First-principles data

Formula; System; Functional; Remark; Result
m-Hf0.5Zr0.5O2 (010) slab in vacuum (P21/c, 6 cation layers); Hf and Zr ordered on alternating planes, unpassivated; r2SCAN+rVV10; not checked against measurements; "mean Bader charge of the cations in cation layer 1, counted inward from the surface and averaged over the two faces 2.62 e; mean Bader charge of the cations in cation layer 2, counted inward from the surface and averaged over the two faces 2.65 e; mean Bader charge of the cations in cation layer 3, counted inward from the surface and averaged over the two faces 2.66 e"
a free-standing (110) film of 8 cation layers cut from monoclinic (P21/c) HfO2; with 1 × (O replaced by NH) on each face per 38 Å² cell; r2SCAN+rVV10; not checked against measurements; "mean Bader charge of the cations in cation layer 1, counted inward from the surface and averaged over the two faces 2.55 e; mean Bader charge of the cations in cation layer 2, counted inward from the surface and averaged over the two faces 2.61 e; mean Bader charge of the cations in cation layer 3, counted inward from the surface and averaged over the two faces 2.65 e; mean Bader charge of the cations in cation layer 4, counted inward from the surface and averaged over the two faces 2.65 e"
substrate-free ZrO2 film with a thickness of 5 cation layers, cut parallel to the (111) plane of the polar Pca21 crystal; 46 Å² surface cell with 1 O chemisorbed on each side in a peroxide configuration, polar along [001]; r2SCAN+rVV10; "not checked against measurements; it may have no barrier to the lower form; only metastable"; "average Bader charge per cation in cation layer 1 from the P+ surface 2.66 e; average Bader charge per cation in cation layer 2 from the P+ surface 2.68 e; average Bader charge per cation in cation layer 3 from the P+ surface 2.68 e; average Bader charge per cation in cation layer 4 from the P+ surface 2.68 e; average Bader charge per cation in cation layer 5 from the P+ surface 2.66 e"